Calculations on a neutral V_Ti center in Mg₂Ti₃AlS₈ (R3̄m, #166) (supercell size: 28 atoms) with DFT (LDA) yield a density of states within about 0.4 eV of the Fermi level of 0.463 states/eV per atom, a net spin moment of the cell of 0.000 μB and a largest spin moment on one atom of 0.000 μB.
With SevenNet-l3i5 (machine-learned potential), we obtain for the (110) facet of NbRuCu (I4mm, #107) (9.1 Å thick film) a surface energy of 1.93 J/m2.
Calculations on Ag₆SbAsO₈ (P23, #195) with DFT-PBEsol yield a density of states within about 0.4 eV of the Fermi level of 0.372 states/eV per atom and a highest zone-centre vibration of the computed cell of 702.0 cm⁻¹.
With DFT-PBEsol, we obtain for Cd₃ZnTe₂Se₂ (C2, #5) a mean distance from Te to its 4 nearest neighbours of 2.748 Å and a mean distance from Se to its 4 nearest neighbours of 2.595 Å.
With DFT-PBEsol, we obtain for a Tl_Al center in V₄MoAl (P4/mmm, #123) (1/4 substitution) a substitution energy of 1.61 eV.
With DFT-HSE06, we obtain for Pd4CuIn (C2/m) a density of states within about 0.4 eV of the Fermi level of 0.280 states/eV per atom.
With DFT-r2SCAN, we obtain for ScMnPb (P4/nmm, #129) a bulk modulus of 72 GPa.
With DFT (LDA), we obtain for the (010) facet of Ag₇Cu₂ (P1̄, #2) (9.6 Å thick film) (remark: doubtful: it includes the strain energy of another functional's geometry) a surface energy of 1.67 J/m2.
With rVV10, we obtain for a neutral V_Pt center (site 1 of 4) in Pt₄S₅Te₃ (Pm, #6) (24-site supercell, all Δμ = 0 relative to the elemental phases) a formation energy of 2.48 eV.
Calculations on Be2Cu4SnGeS8 (C2) with SCAN0 (remark: doubtful: it includes the strain energy of another functional's geometry) yield an energy of mixing from BeCu2GeS4 and BeCu2SnS4 in the I-4 structure of 5.233 meV/atom.
With DFT-PBEsol, we obtain for the (110) facet of VPtGa (I4mm, #107) (5.9 Å thick film) a surface energy of 2.01 J/m2.
Calculations on the (100) facet of AgIn₄ (I4/m, #87) (3.4 Å thick film) with WC yield a work function of 4.03 eV.
With DFT-r2SCAN, we obtain for SrPtIn (P-62m) a density of states within about 0.2 eV of the Fermi level of 0.515 states/eV per atom.
Calculations on an ultrathin sheet of AlSCl (P3m1, #156) (thickness 1 layer) with HSE06+D3 yield a calculated band gap of 4.78 eV.
With WC, we obtain for Zn (R3̄m, #166) a density of states within about 0.4 eV of the Fermi level of 0.264 states/eV per atom.
Calculations on the (110) facet of Au₄Ag₃ (Immm, #71) (11.7 Å thick film) with DFT-r2SCAN yield a surface energy of 0.91 J/m2.
Experimentally, MnCo2Ge (Fm-3m) has a saturation moment per atom of 1.28 μB. With BEEF-vdW, we obtain for L21 MnCo₂Ge a net magnetic moment of 1.25 μB/atom.
With DFT-PBEsol, we obtain for Ge2Bi2Te5 (P1) a lattice constant a of 7.455 Å, a lattice constant b of 7.500 Å and a lattice constant c of 11.25 Å.
With DFT-r2SCAN, we obtain for the (010) surface of Nb2TiVO8 (Cmmm) (10.0 Å film) (remark: doubtful: the cells may differ in a second way, such as a distortion that only some of them made, so their differences needn't come from the stated change) a work function of 4.76 eV.
Calculations on the (100) surface of AuAg2 (Immm) (5.7 Å film) with DFT-HSE06 yield a work function of 4.21 eV.
With DFT-HSE06, we obtain for a Ge_Ga center in InGaAl₂O₆ (R3m, #160) (1/4 substitution) (remark: doubtful: it includes the strain energy of another functional's geometry) a substitution energy of 2.81 eV.
With mBEEF, we obtain for the (112̄0) facet of TaNbN (P3̄m1, #164) (9.3 Å thick film) (remark: doubtful: it includes the strain energy of another functional's geometry) a surface energy of 2.53 J/m2.
With PBEsol+DMFT, we obtain for neutral antisite vanadium on the W sublattice in VNbW₂O₁₀ (P4mm, #99) (supercell size: 28 atoms) a largest lasting moment of a d shell in the paramagnet of 0.881 μB and a largest instantaneous moment of a d shell of 1.618 μB.
With HSE06+D3(BJ), we obtain for an ultrathin sheet of Hf₃TiTe₈ (R3̄m, #166) (3 ML) a calculated band gap of 0.00 eV.